Relaxed structures from a DFT study of the reaction C7H5O2* + H* → PhCOOH at a full inhibitor layer of benzoic acid (bound by PhCOOH + OH* → C7H5O2* + H2O; 3.4 per nm²) on amorphous SiO2 with 4.1 OH per nm²

They can include metastable forms and reference structures, such as a clean host or a free molecule. Learned potentials proposed many of the starting structures, and made any amorphous part.

A slab (C35H32O65Si29), relaxed in r2SCAN+rVV10 with the first 34 atoms held:
161
Lattice="12.0481 0 0 -0.1842 12.0409 0 0 0 30" pbc="T T F"
H 6.495 8.504 6
H 1.397 2.37 6.221
H 5.891 4.253 6.189
H 11.44 11.547 6.235
O 0.269 11.591 6.618
O 0.771 2.226 6.933
O 8.161 3.645 7.092
H 10.633 4.226 7.212
Si 6.606 3.958 7.436
Si 6.571 8.685 7.449
Si 0.771 0.764 7.654
O 7.192 10.182 7.744
H 2.94 4.14 7.884
Si 9.444 3.98 8.027
O 5.941 2.668 8.148
O 7.549 7.546 8.092
O 5.076 8.57 8.086
O 2.237 0.405 8.21
O 6.488 5.182 8.481
O 9.145 0.083 8.704
O 11.695 0.874 8.784
O 9.067 5.368 8.81
O 3.884 10.753 8.875
O 9.703 2.679 8.951
Si 7.654 6.183 8.968
Si 7.948 10.878 9.001
Si 3.326 0.06 9.346
Si 10.2 1.178 9.301
Si 4.285 9.267 9.312
O 8.806 9.659 9.647
O 2.968 8.441 9.835
O 6.863 11.426 10.101
O 5.329 9.28 10.562
O 2.308 11.819 10.685
Si 3.002 4.299 9.324
O 3 5.893 9.466
O 4.468 1.164 9.662
Si 5.347 2.522 9.653
O 4.369 3.75 9.983
O 1.792 3.57 10.118
O 7.31 6.471 10.515
Si 2.851 7.023 10.58
O 6.531 2.645 10.755
O 10.341 1.106 10.904
Si 9.222 9.488 11.21
O 1.411 6.784 11.295
O 11.742 3.296 11.548
O 10.701 10.031 11.5
Si 1.314 3.315 11.648
O 4.139 7.037 11.58
O 9.034 3.207 11.694
O 9.022 7.979 11.727
Si 7.128 11.489 11.719
Si 10.443 2.404 11.884
Si 4.981 8.396 11.922
Si 7.599 2.487 11.95
Si 7.68 7.092 11.95
Si 2.005 0.293 12.133
O 7.897 0.901 12.07
O 8.231 10.396 12.091
O 1.959 1.922 12.205
O 0.326 11.822 12.399
O 6.423 7.967 12.523
O 1.769 4.568 12.593
Si 1.233 6.096 12.765
Si 11.387 10.636 12.834
O 5.962 11.203 12.815
O 3.996 9.258 12.872
O 8.032 5.939 13.008
O 2.769 11.631 13.248
O 10.664 1.88 13.381
O 7.095 2.906 13.43
O 11.773 6.038 13.391
O 0.158 9.372 13.423
O 1.956 7.235 13.691
Si 3.365 10.289 13.948
O 10.314 11.307 13.882
Si 1.146 8.489 14.356
Si 5.907 11.4 14.443
Si 10.217 0.778 14.451
Si 8.557 5.74 14.509
O 9.166 4.254 14.638
O 5.555 5.376 14.581
O 6.105 0.934 14.74
Si 7.317 1.995 14.753
O 8.689 1.127 14.866
Si 11.312 6.48 14.889
O 9.741 6.812 14.853
O 2.264 9.527 14.872
O 4.534 10.746 14.945
O 7.136 10.602 15.244
O 0.137 7.76 15.412
H 9.419 3.926 15.524
O 1.544 4.833 15.519
C 6.054 6.005 15.478
O 7.407 6.119 15.629
H 3.441 6.165 15.626
O 11.273 1.017 15.681
H 1.618 1.14 15.664
H 9.127 9.126 15.75
O 7.027 2.891 16.108
O 11.478 5.319 16.065
C 0.634 4.75 16.314
H 3.923 0.649 16.45
C 3.906 6.687 16.451
C 5.3 6.72 16.53
C 1.779 0.579 16.577
C 7.087 10.778 16.599
C 9.044 9.204 16.826
C 11.338 0.383 16.881
C 3.067 0.31 17.018
O 9.019 3.222 17.088
C 7.803 3.267 17.131
O 6.27 11.522 17.1
H 10.696 7.898 17.234
C 0.68 0.142 17.321
H 2.75 3.512 17.273
H 5.114 3.622 17.39
H 2.062 7.287 17.367
C 3.145 7.307 17.428
C 8.059 10.008 17.392
O 10.351 0.054 17.489
C 0.713 4.06 17.613
C 5.93 7.382 17.584
H 7.01 7.394 17.645
C 9.913 8.509 17.658
C 1.921 3.459 17.968
H 10.734 4.455 18.185
C 3.08 11.631 18.191
C 7.055 3.803 18.284
C 5.667 3.947 18.262
C 11.668 4 18.479
C 3.773 7.964 18.483
H 4.091 11.404 18.506
C 0.696 11.478 18.509
C 5.161 8.003 18.558
C 7.956 10.122 18.781
C 1.985 11.203 18.938
C 9.797 8.607 19.039
H 11.876 11.151 19.069
C 2.034 2.796 19.18
H 3.176 8.449 19.245
H 7.194 10.773 19.188
C 5.021 4.542 19.335
H 3.951 4.696 19.302
H 2.965 2.313 19.446
H 8.859 4.116 19.389
C 7.784 4.236 19.394
H 5.649 8.514 19.379
C 8.816 9.418 19.603
C 11.784 3.327 19.686
H 10.479 8.054 19.675
H 2.138 10.652 19.859
C 0.94 2.725 20.035
H 10.931 3.258 20.351
C 5.75 4.972 20.437
C 7.132 4.813 20.47
H 8.732 9.505 20.68
H 1.025 2.189 20.973
H 7.7 5.151 21.329
H 5.239 5.445 21.268

A slab (C28H26O63Si29), relaxed in r2SCAN+rVV10 with the first 34 atoms held:
146
Lattice="12.0481 0 0 -0.1842 12.0409 0 0 0 30" pbc="T T F"
H 6.495 8.504 6
H 1.397 2.37 6.221
H 5.891 4.253 6.189
H 11.44 11.547 6.235
O 0.269 11.591 6.618
O 0.771 2.226 6.933
O 8.161 3.645 7.092
H 10.633 4.226 7.212
Si 6.606 3.958 7.436
Si 6.571 8.685 7.449
Si 0.771 0.764 7.654
O 7.192 10.182 7.744
H 2.94 4.14 7.884
Si 9.444 3.98 8.027
O 5.941 2.668 8.148
O 7.549 7.546 8.092
O 5.076 8.57 8.086
O 2.237 0.405 8.21
O 6.488 5.182 8.481
O 9.145 0.083 8.704
O 11.695 0.874 8.784
O 9.067 5.368 8.81
O 3.884 10.753 8.875
O 9.703 2.679 8.951
Si 7.654 6.183 8.968
Si 7.948 10.878 9.001
Si 3.326 0.06 9.346
Si 10.2 1.178 9.301
Si 4.285 9.267 9.312
O 8.806 9.659 9.647
O 2.968 8.441 9.835
O 6.863 11.426 10.101
O 5.329 9.28 10.562
O 2.308 11.819 10.685
Si 3.07 4.301 9.324
O 3.096 5.888 9.53
Si 5.363 2.496 9.626
O 4.475 1.153 9.667
O 4.423 3.735 10.012
O 1.856 3.525 10.057
O 6.69 2.587 10.528
O 7.336 6.406 10.539
Si 2.835 7.041 10.604
O 10.443 1.149 10.896
O 1.364 6.777 11.237
Si 9.109 9.461 11.251
O 11.807 3.379 11.474
Si 1.375 3.332 11.589
O 10.574 10.016 11.584
Si 7.721 2.481 11.732
O 9.148 3.262 11.68
O 4.05 7.142 11.689
Si 7.126 11.587 11.727
O 8.965 7.943 11.787
O 8.125 0.924 11.879
Si 10.558 2.453 11.852
Si 7.664 6.99 12.006
Si 4.996 8.443 11.973
Si 1.944 0.294 12.106
O 8.035 10.322 12.115
O 1.94 1.926 12.188
O 0.252 11.829 12.277
O 1.852 4.605 12.484
O 6.402 7.871 12.542
Si 1.219 6.094 12.724
Si 11.321 10.699 12.843
O 5.988 11.726 12.901
O 4.236 9.413 13.026
O 6.958 2.945 13.055
O 7.984 5.821 13.09
O 2.667 11.602 13.209
O 11.751 5.931 13.329
O 10.832 1.996 13.381
O 1.871 7.326 13.584
O 0.08 9.493 13.554
O 10.22 11.442 13.809
Si 3.394 10.405 14.01
Si 10.184 0.908 14.375
Si 1.09 8.517 14.36
Si 7.455 2.482 14.519
Si 5.832 11.967 14.529
O 8.664 1.386 14.617
Si 8.269 5.466 14.65
Si 11.335 6.235 14.875
O 2.309 9.501 14.858
O 4.447 11.232 14.947
O 6.197 1.503 14.973
O 1.826 5.007 15.019
O 9.728 6.103 15.028
O 8.119 3.887 15.085
O 5.531 4.857 15.212
O 0.025 7.646 15.314
O 7.036 11.094 15.309
O 0.564 12.024 15.402
O 7.196 6.332 15.574
H 9.195 9.886 15.6
H 3.128 2.986 15.72
C 5.912 5.898 15.698
O 10.841 0.973 15.891
C 1.07 4.619 15.885
O 11.846 5.059 15.954
C 11.982 0.329 16.228
H 6.296 8.538 16.336
C 5.048 6.8 16.483
C 2.662 2.938 16.698
C 5.367 8.137 16.722
C 9.131 9.811 16.679
C 7.015 11.179 16.659
H 3.64 5.228 16.762
C 1.503 3.687 16.939
H 10.933 8.675 16.888
C 3.855 6.266 16.966
O 6.168 11.823 17.244
C 4.48 8.936 17.431
C 10.099 9.128 17.404
C 8.072 10.418 17.353
H 1.732 11.099 17.415
H 4.108 1.592 17.524
H 4.705 9.983 17.594
C 0.057 0.083 17.679
C 3.216 2.178 17.714
C 2.98 7.06 17.685
C 3.291 8.396 17.911
H 2.055 6.64 18.066
C 0.988 11.42 18.136
H 10.267 1.053 18.211
C 0.889 3.654 18.191
H -0.013 4.228 18.359
H 2.594 9.021 18.455
C 11.131 0.515 18.579
C 7.976 10.318 18.744
C 9.996 9.023 18.786
C 2.631 2.19 18.978
C 1.47 2.918 19.215
H 7.141 10.796 19.24
H 10.755 8.485 19.342
C 8.929 9.612 19.456
C 1.125 11.155 19.489
H 3.079 1.617 19.781
C 11.276 0.248 19.932
H 1.995 10.622 19.855
H 1.014 2.906 20.197
C 0.155 11.59 20.388
H 8.848 9.527 20.533
H 10.517 0.58 20.63
H 0.267 11.382 21.445
